Computed values

* ordered Cs0.8K0.2F (No. 166): PBEsol, fully quasi-harmonic full-QHA αV/3 at 300 K (PBEsol) 62.4 ppm/K
* YCuSi (No. 194): DFT (PBEsol) full-QHA αV/3 at 300 K (PBEsol) 9.2 ppm/K, PBEsol thermal expansion mode cancellation ratio −α_neg/α_pos at 300 K 11 %